First-principles data

When Mg6Sc11MnSi12 [Amm2, #38] is calculated with PBEsol+DMFT, the largest local d moment surviving at long times in the paramagnet is 3.470 μ_B and the max. instantaneous d moment is 3.631 μ_B.

When a (001) slab of Ti5Ru6As (about 13 Å thick (on the ordered crystal's own axes)) is calculated with PBEsol+DMFT, the largest local d moment surviving at long times in the paramagnet is 0.155 μ_B, the max. instantaneous d moment is 1.566 μ_B and the quasiparticle mass enhancement 1/Z is 1.153.

We ran PBEsol+DMFT on a Zr-on-Ta substitution in ordered Ta0.5Nb0.5W [F-43m, #216] (25% Zr) and found that its largest local d moment surviving at long times in the paramagnet is 0.102 μ_B and its max. instantaneous d moment is 1.715 μ_B.

When VAlO3 [P21/m] is calculated with PBEsol+DMFT (remark: not the ground state), the largest local d moment surviving at long times in the paramagnet is 1.952 μ_B and the max. instantaneous d moment is 2.136 μ_B.

When a two-dimensional structure of Ni3GeTe2 [P6_3/mmc, #194] (1 layer) is calculated with PBEsol+DMFT, the largest local d moment surviving at long times in the paramagnet is 0.072 μ_B, the max. instantaneous d moment is 0.993 μ_B and the quasiparticle mass enhancement 1/Z is 1.242.

We ran PBEsol+DMFT on CaScNi2Al4 [Amm2, #38] and found that its largest local d moment surviving at long times in the paramagnet is 0.032 μ_B, its max. instantaneous d moment is 0.967 μ_B and its quasiparticle mass enhancement 1/Z is 1.039.

When Ni3InN [Pm-3m] is calculated with PBEsol+DMFT, the largest local d moment surviving at long times in the paramagnet is 0.053 μ_B and the max. instantaneous d moment is 1.016 μ_B.

When a Ge-on-Au substitution in A15 V3Au (1 in 8) is calculated with PBEsol+DMFT, the largest local d moment surviving at long times in the paramagnet is 0.558 μ_B and the max. instantaneous d moment is 1.991 μ_B.

When a Ti-on-Cu substitution in chalcopyrite CuInS2 [I-42d, #122] (25% Ti) is calculated with PBEsol+DMFT, the largest local d moment surviving at long times in the paramagnet is 1.797 μ_B and the max. instantaneous d moment is 2.077 μ_B.

We ran PBEsol+DMFT on Ni substituting for Mn in Li2MnBr5 [Cm] (1 in 4) and found that its largest local d moment surviving at long times in the paramagnet is 4.187 μ_B and its max. instantaneous d moment is 4.276 μ_B.

We ran PBEsol+DMFT on ZnTiN2 [Pna2_1, #33] and found that its largest local d moment surviving at long times in the paramagnet is 0.000 μ_B and its max. instantaneous d moment is 1.315 μ_B.

We ran PBEsol+DMFT on Ti4In2CO [P-3m1] and found that its largest local d moment surviving at long times in the paramagnet is 0.250 μ_B and its max. instantaneous d moment is 1.635 μ_B.

We ran PBEsol+DMFT on an In-on-Mn substitution in MnCo2Ge [Fm-3m, #225] (1 in 8) and found that its largest local d moment surviving at long times in the paramagnet is 3.393 μ_B and its max. instantaneous d moment is 3.575 μ_B.

When NbVN2 [P-6m2, #187] is calculated with PBEsol+DMFT, the largest local d moment surviving at long times in the paramagnet is 0.174 μ_B and the max. instantaneous d moment is 1.704 μ_B.

When a neutral vacant Ag site in Co2AgAl4 [R-3m, #166] (28-atom cell) is calculated with PBEsol+DMFT, the largest local d moment surviving at long times in the paramagnet is 0.370 μ_B and the max. instantaneous d moment is 1.401 μ_B.

When Ba3FeTaNbO9 [P3m1] is calculated with PBEsol+DMFT, the largest local d moment surviving at long times in the paramagnet is 3.817 μ_B and the max. instantaneous d moment is 3.847 μ_B.

We ran PBEsol+DMFT on a Cd-on-Co substitution (14-fold site) in γ′-Co4N (3.12% Cd) and found that its largest local d moment surviving at long times in the paramagnet is 1.747 μ_B and its max. instantaneous d moment is 1.910 μ_B.

When Nb substituting for Te in Li2MnTeO6 [R3] (1 in 4) is calculated with PBEsol+DMFT, the largest local d moment surviving at long times in the paramagnet is 2.957 μ_B and the max. instantaneous d moment is 3.160 μ_B.

When a Sb-on-Mn substitution in MnIn2GeO6 [R3, #146] (1 in 4) is calculated with PBEsol+DMFT, the largest local d moment surviving at long times in the paramagnet is 4.851 μ_B and the max. instantaneous d moment is 4.866 μ_B.

We ran PBEsol+DMFT on a Mn-on-Mg substitution in MgNiN [P4_2/mmc, #131] (1 in 8) and found that its largest local d moment surviving at long times in the paramagnet is 2.496 μ_B and its max. instantaneous d moment is 3.005 μ_B.

We ran PBEsol+DMFT on a (101) slab of ZrCo2Ni4 (about 11 Å thick (on the ordered crystal's own axes)) and found that its largest local d moment surviving at long times in the paramagnet is 1.068 μ_B, its max. instantaneous d moment is 1.684 μ_B and its quasiparticle mass enhancement 1/Z is 2.165.

When MoCo2 [Cmcm, #63] is calculated with PBEsol+DMFT, the largest local d moment surviving at long times in the paramagnet is 0.266 μ_B, the max. instantaneous d moment is 1.758 μ_B and the quasiparticle mass enhancement 1/Z is 1.481.

When Fe2Te [P-3m1, #164] is calculated with PBEsol+DMFT, the largest local d moment surviving at long times in the paramagnet is 2.117 μ_B and the max. instantaneous d moment is 2.494 μ_B.

When a Sn-on-Nb substitution in ordered Ta0.5Nb0.5C [P-6m2, #187] (1 in 8) is calculated with PBEsol+DMFT, the largest local d moment surviving at long times in the paramagnet is 0.083 μ_B and the max. instantaneous d moment is 1.661 μ_B.

When a Ta-on-Sc substitution in Sc2Fe3Al [P6_3/mmc, #194] (1 in 12) is calculated with PBEsol+DMFT, the largest local d moment surviving at long times in the paramagnet is 1.246 μ_B and the max. instantaneous d moment is 2.114 μ_B.

When a C-on-N substitution (site 6 of 7) in Hf2Ti2Cr3N7 [R3m, #160] (14.3% C) is calculated with PBEsol+DMFT, the largest local d moment surviving at long times in the paramagnet is 2.170 μ_B and the max. instantaneous d moment is 2.611 μ_B.

We ran PBEsol+DMFT on TiNb3Co8 [P3m1, #156] and found that its largest local d moment surviving at long times in the paramagnet is 0.386 μ_B and its max. instantaneous d moment is 1.769 μ_B.

We ran PBEsol+DMFT on an I-on-S substitution (site 1 of 6) in WVS3Se [P3m1, #156] (1 in 18) and found that its largest local d moment surviving at long times in the paramagnet is 0.542 μ_B and its max. instantaneous d moment is 1.863 μ_B.

We ran PBEsol+DMFT on a Ni-on-Cr substitution in quaternary Heusler CrFeCoGa [F-43m, #216] (1 in 8) and found that its largest local d moment surviving at long times in the paramagnet is 1.808 μ_B and its max. instantaneous d moment is 2.611 μ_B.

When ZnFePO5 [P-1, #2] is calculated with PBEsol+DMFT, the largest local d moment surviving at long times in the paramagnet is 4.695 μ_B and the max. instantaneous d moment is 4.722 μ_B.

We ran PBEsol+DMFT on a Ga-on-Co substitution in Co2CuAl2 [R-3m, #166] (1 in 14) and found that its largest local d moment surviving at long times in the paramagnet is 0.515 μ_B and its max. instantaneous d moment is 1.502 μ_B.

When RuIr4Co3 [P4/mmm, #123] is calculated with PBEsol+DMFT, the largest local d moment surviving at long times in the paramagnet is 0.593 μ_B, the max. instantaneous d moment is 1.611 μ_B and the quasiparticle mass enhancement 1/Z is 1.613.